Simulation summary

The reaction Al* + 3 HCl(g) + CO(g) → Al vacancy holding 3 H + AlCl3(CO)(g) at a top Al atom (originally bonded to 3 O) on bare α-Al2O3(0001) (1.37 nm² cell) was studied in r2SCAN+rVV10 (remark: not checked against measurements), where its overall reaction energy, normalized per atom removed equals -2.00 eV.
Within CCSD(T)//ωB97X-D3(BJ), the gas-phase dissociative electron attachment e⁻ + GaMe2(NCO) → GaMe(NCO) + CH3⁻ (remark: not checked against measurements) is found to have a thermodynamic threshold energy at 0 K of 3.21 eV.
the dissociation of adsorbed Al(C2H5)F into adsorbed Al(C2H5) and F on the Al/Ir-terminated IrAl(110) surface was studied in harmonic transition-state theory on rev-vdW-DF2 (remark: this method missed its lab check on barriers), where its log10 of the forward rate coefficient in s⁻¹ at 200 °C equals 3.7, its log10 of the forward rate coefficient in s⁻¹ at 300 °C equals 5.3, its log10 of the forward rate coefficient in s⁻¹ at 400 °C equals 6.5 and its common logarithm of the rate constant of the back reaction in s⁻¹ per site, at 300 °C and unit coverages equals 12.1.
An ordered monolayer of the phosphonic acid C12H27O3P (R-PO(OH)2 → RPO3H* + ½ H2, R = dodecyl) on bare Au(111) (3.43 molecules per nm², 1 per cell) was studied in rev-vdW-DF2 (remark: this kind of calculation missed its lab check; such tilts were far too large; without the herringbone reconstruction), where its angle between the chain axis and the surface normal equals 53 °.
gaseous SiF3(Me-amd)⁺ (doublet, cation of: (N,N'-dimethylacetamidinato)trifluorosilane) was studied in ωB97X-D3(BJ), where its smallest F–Si–N valence angle equals 88 °, its largest F–Si–N bond angle equals 158 ° and its angle subtended at Si by two N atoms equals 64 °.
the reaction COH* → OH* + C* on Al-terminated Al3Ti(110) was studied in rev-vdW-DF2 (remark: this method missed its lab check), where its activation energy (E_a) relative to the adsorbed reactant state equals 0.38 eV.
Within r2SCAN with HSE06 band edges, the point defect Be_Zn in indium gallium zinc oxide (space group R3m) (remark: a further charge may be stable) is found to have a maximum stable charge state of 3 e and a lowest thermodynamically stable charge state of 0.00 e.
Within LC-ωPBE-D3(BJ)/SMD//B3LYP-D4, Si–O bond scission in aqueous Si(OSiH3)2(OH)-OSiH3, a molecular model of SiO2, by H2O with the aid of H3PO4 (1 M etchant, 3 more waters treated explicitly, associative channel) (remark: this method missed its lab check; the change with temperature is unreliable) is found to have a log10 of the Eyring rate constant per bond (s⁻¹) at 80 °C and 1 M etchant of 1.2 and a log10 of the Eyring rate constant per bond (s⁻¹) at 160 °C and 1 M etchant of 1.2.
Within scalar-relativistic PBE0, an isolated neutral He–Sc atom pair (head-on impact, CM-frame energies, lowest electronic state obtained) (remark: not checked against measurements) is found to have a classical turning point at 1 eV of 1.722 Å, a classical turning point at 3 eV of 1.404 Å, a classical turning point at 10 eV of 1.111 Å, a classical turning point at 30 eV of 0.833 Å, a classical turning point at 100 eV of 0.551 Å and a classical turning point at 300 eV of 0.3664 Å.
Within TASK on r2SCAN+rVV10 geometries, a short-circuited W(110)/Hf0.5Zr0.5O2(001)/W(110) capacitor with a polar Pca2_1 film (film: ordered alloy of 8 cation planes, biaxial strain: +1%, electrodes: bcc W strained to the film, interfaces: abrupt, single domain, P reference: cubic fluorite) (remark: not checked against measurements) is found to have an out-of-plane E-field in the film (negative if depolarizing) of 2.0 MV/cm.
SiH2F2 adsorbed on Si-terminated C54-TiSi2(111) was studied in RPBE//rev-vdW-DF2 (remark: the same calculation in rev-vdW-DF2 missed its lab check; some starts fell apart, so it may be short-lived), where its E_ads (negative if bound) equals 0.18 eV and its reaction energy to form it from the gases HF, SiH4 and H2 equals -2.04 eV.
Within r2SCAN+rVV10 on r2SCAN geometries, an extra In atom in H-free amorphous silicon oxycarbide with 9% C (electron chemical potential at midgap) (remark: not checked against measurements; the glass is a bond-switching model) is found to have an energetically favored charge state of 1 e.
A vacancy of Si next to interstitial F in 4H-SiC (space group P63mc) (4H polytype, charge -2, spin 1/2, on the quasi-cubic site of Si, about Cs symmetry, nucleus: F with 1 C at 1.42 Å, part of the defect, 2.37 Å from the atom with the most spin) was studied in r2SCAN on HSE06 geometries, where its ∫(ρ↑ − ρ↓) dV over the atom's Voronoi cell equals 0.040 electrons.
Cl occupying the oxygen site in amorphous 1:1:2 In-Ga-Zn oxide (charge -1, as a chloride ion, with two electrons trapped near it, with Cl bonded to In at 2.54 Å, Zn at 2.56 Å, In at 2.62 Å) was studied in r2SCAN meta-GGA (remark: a learned potential made the glass; in a larger cell the conduction band may take its electrons), where its highest harmonic wavenumber of the defect with the host atoms frozen equals 230 cm⁻¹ and its Bader charge of that Cl equals -0.66 e.
A C atom (in C3H7ClSi; bonded to 3 H and C) of the adsorbed product of the step O-H* + O-Si(nPr)Cl2* → (O)2Si(nPr)Cl* + HCl (earlier: Si(nPr)Cl3 binds at O-H and loses Cl as HCl) on amorphous SiO2 with 4.1 OH per nm² (coverage 0.69 per nm²) was studied in HSE06 ΔSCF on r2SCAN+rVV10 geometries (remark: not checked against measurements; one small patch, and a learned potential made the glass; the surface is metastable, as it has a lower form; the product may have lower forms), where its core-level C 1s binding-energy shift (relative to C bonded to 3 H and C in gaseous Si(nPr)Cl3) equals -0.42 eV.
Within DD-RSH-CAM, the point defect Y_Hf in hafnon (hafnium silicate) (remark: a lower state may be missing; a charge may not be stable; this method missed its lab check on levels) is found to have a PL FWHM (300 K, electron capture, initial charge 0) of 0.83 eV.
the gas-phase reaction SiH2I2 + NH3 → SiHI2(NH2) + H2 was studied in PBE0-D3(BJ), where its magnitude of the imaginary frequency at the transition state equals 1505 cm⁻¹, its breaking N-H bond length in the transition state equals 1.264 Å, its breaking Si-H bond length in the transition state equals 1.776 Å, its d(H-H) of the forming bond in the transition state equals 1.084 Å and its d(Si-N) of the forming bond in the transition state equals 1.837 Å.
Within scalar-relativistic CCSD(T), an isolated neutral Cr–Zn atom pair (head-on impact, CM-frame energies, lowest electronic state obtained) (remark: not checked against measurements; less sure, as one determinant describes the pair poorly) is found to have a classical turning point at 30 eV of 1.261 Å.
The reaction Mo(NMe2)4 → C8H23MoN4* + H* (by C-H scission; Mo(NMe2)4 = tetrakis(dimethylamido)molybdenum) at a full inhibitor layer of aniline (bound by aniline → C6H6N* + ½ H2; 2.6 per nm²), less one molecule per cell, on bare molybdenum(110) (in-plane cell area 1.54 nm², pressure of the gas 10 Pa) was studied in transition-state theory on optB88-vdW//r2SCAN+rVV10 (remark: not checked against measurements; assumes that the H is carried off; its electronic state is in doubt; with estimated vibrations), where its common logarithm of the net per-site reaction rate in s⁻¹ at 150 °C, competition from other reactions ignored equals 0.2, its common logarithm of the net per-site reaction rate in s⁻¹ at 250 °C, competition from other reactions ignored equals -0.9 and its common logarithm of the net per-site reaction rate in s⁻¹ at 350 °C, competition from other reactions ignored equals -1.6.
the vapor-phase conversion of SiHCl3 and CH3 into SiCl3 and CH4 by an abstraction mechanism was studied in transition-state theory with Eckart tunneling on r2SCAN-D4//ωB97X-D3(BJ), where its log₁₀[k_∞(100 °C)/(cm³ molec⁻¹ s⁻¹)] equals -13.9, its log₁₀[k_∞(200 °C)/(cm³ molec⁻¹ s⁻¹)] equals -13.6, its log₁₀[k_∞(300 °C)/(cm³ molec⁻¹ s⁻¹)] equals -13.4 and its log₁₀[k_∞(400 °C)/(cm³ molec⁻¹ s⁻¹)] equals -13.2.
Within HSE06 (partly with r2SCAN force constants) + T-matrix and Boltzmann transport, Li on Si's site in β-Si3N4 (space group P63/m) (charge -3, no free-carrier scattering, 1e20 defects/cm³) (remark: the same calculation in r2SCAN missed its lab check on dopants that give free carriers; the defect's scattering is probably a little low; this method makes the pure crystal's conductivity far too high) is found to have an average inverse relaxation time for phonon-defect scattering at 2 THz (force-constant change ΔK only) of 0.84 ns⁻¹, an average inverse relaxation time for phonon-defect scattering at 3 THz (force-constant change ΔK only) of 13 ns⁻¹, an average inverse relaxation time for phonon-defect scattering at 4 THz (force-constant change ΔK only) of 23 ns⁻¹, an average inverse relaxation time for phonon-defect scattering at 6 THz (force-constant change ΔK only) of 230 ns⁻¹, an average inverse relaxation time for phonon-defect scattering at 8 THz (force-constant change ΔK only) of 220 ns⁻¹ and an average inverse relaxation time for phonon-defect scattering at 12 THz (force-constant change ΔK only) of 180 ns⁻¹.
Within DFT (PBEsol), wurtzite GaN with Mg on 4.17% of the cation sites and Ti on 4.17% of the cation sites (stress-free, one quasi-random Ga44Mg2Ti2N48 cell, uniform polarization reversal through the layered hexagonal structure) (remark: the same calculation in r2SCAN+rVV10 missed its lab check; real films switch at far lower fields) is found to have an intrinsic E_c from the steepest slope of the path (forward) of 36.3 MV/cm and an intrinsic coercive field for backward switching, from the steepest slope of the energy path of 35.4 MV/cm.
Within a collision-limit estimate on ωB97M(2)//PBE0-D3(BJ), the gas-phase reaction Co(CO)2(NO)(NCMe) → Co(CO)2(NO) + MeCN (NCMe: acetonitrile) (remark: not checked against measurements) is found to have a log10 k_∞ (s⁻¹), upper bound, 200 °C of 2.4, a log10 k_∞ (s⁻¹), upper bound, 300 °C of 5.1 and a log10 k_∞ (s⁻¹), upper bound, 400 °C of 7.0.
perovskite SrTiO3 with 1 Sc for Ti and 1 Nb for Ti in 4 formula units (lowest arrangement found, stress-free, space group P1) was studied in r2SCAN+rVV10 (remark: not checked against measurements), where its average distance from Nb to its bonded neighbors equals 1.977 Å, its minimum Nb bond distance d_min equals 1.957 Å, its effective number of nearest neighbors around Nb equals 6, its maximum displacement d_max of Nb from its ideal site equals 0.02 Å and its maximum displacement d_max of O from its ideal site equals 0.45 Å.
Within r2SCAN+rVV10, Al0.75Sc0.25N:Ca,Zr (2.08 and 2.08 cat%, respectively), layered hexagonal structure with the layers fixed flat (stress-free, Al34Sc12ZrCaN48 SQS supercell, one configuration) is found to have an effective coordination number around Zr of 4.9, a mean bond length at Zr sites of 2.095 Å, an effective coordination number around N of 4.5 and a mean bond length at N sites of 2.005 Å.
Within harmonic transition-state theory on r2SCAN+rVV10//rev-vdW-DF2, CHCHCHC* + O* -> CCHCHC* + OH* on Ru (10-11) (remark: the same calculation in rev-vdW-DF2 missed its lab check on barriers) is found to have a log10 of the forward rate constant in s⁻¹ at 200 °C, per site at unit coverages of -1.4, a log10 of the forward rate constant in s⁻¹ at 300 °C, per site at unit coverages of 1.2, a log10 of the forward rate constant in s⁻¹ at 400 °C, per site at unit coverages of 3.0 and a common logarithm of the rate constant of the back reaction in s⁻¹ per site, at 300 °C and unit coverages of 1.7.
Within binary-encounter-Bethe (BEB) theory on Hartree-Fock orbitals with an ωB97M-V threshold, gaseous La(iPrCp)3 (name: tris(isopropylcyclopentadienyl)lanthanum) (remark: not checked against measurements; its ionization threshold is unsure; Hartree-Fock's electronic state may differ from DFT's) is found to have a total electron-impact ionization cross section at 50 eV of 56.9 Å², a total electron-impact ionization cross section at 70 eV of 60.2 Å², a total electron-impact ionization cross section at 100 eV of 58.5 Å², a total electron-impact ionization cross section at 200 eV of 46.2 Å², a total electron-impact ionization cross section at 500 eV of 26.9 Å² and a total electron-impact ionization cross section at 1000 eV of 16.3 Å².
Within rev-vdW-DF2, C2 adsorbed on Al/Rh-terminated RhAl(110) (remark: this method missed its lab check) is found to have an E_f (vs. CH4(g), H2(g)) of 3.74 eV.
Chlorine diffusing interstitially in cassiterite (tin dioxide) (path: the lowest for long-range travel along one line, charge +1) was studied in r2SCAN meta-GGA (remark: a rival form or path lies close; not checked against measurements), where its migration volume (positive if pressure raises the barrier) equals -0.1 Å³, its strain derivative of the migration barrier for biaxial strain in the (001) plane (tensile positive) equals -109 meV/%, its (∂E_m/∂ε)_min over orientations, uniaxial stress along [100], tension positive equals -55 meV/% and its max. dE_m/dε over orientations (uniaxial stress ∥ [100], tensile ε > 0) equals 11 meV/%.
(111) cleavage with He occupying interstitial sites on the fracture plane in silicon (space group Fd-3m) (Γ_He = 1.95 nm⁻² (1 per 4 primitive 2D cells), cell charge q = 0, cleaved between atomic planes spaced by 2.36 Å) was studied in r2SCAN meta-GGA, where its rigid decohesion energy at an opening of 2.2 Å equals 2.877 J/m2 and its ideal work of separation (rigid, fully separated) equals 3.006 J/m2.
Within HSE06 on r2SCAN geometries, an O atom (bonded to 2 Ga and 1 Zn; 3.67 Å from the defect) at interstitial H (charge +1; as a hydroxyl; nearest metals Ga at 2.4 Å, Zn at 2.5 Å, Ga at 2.7 Å, Ga at 2.8 Å and Zn at 2.8 Å) in amorphous Ga-Zn oxide (Ga:Zn = 2:1) (remark: such values missed their lab check; a learned potential made the glass; the sign means little, as η is near 1) is found to have an electric quadrupole coupling constant C_Q of the O-17 nucleus of 5.59 MHz.
W on Hf's site in 1T-HfS2 (space group P-3m1) was studied in r2SCAN+rVV10 with HSE06 band edges, where its ZPL (e⁻ capture at q = +1) equals 1.06 eV, its Franck-Condon shift d_FC for capture of an electron by a center of charge +1 equals 0.41 eV, its average phonon energy for electron capture in charge state +1 equals 29 meV, its HR factor S, lower limit (e⁻ capture, charge state +1) equals 14.1, its classical barrier for nonradiative electron capture in the +1 charge state equals 0.26 eV and its PL FWHM (300 K, electron capture, initial charge +1) equals 0.36 eV.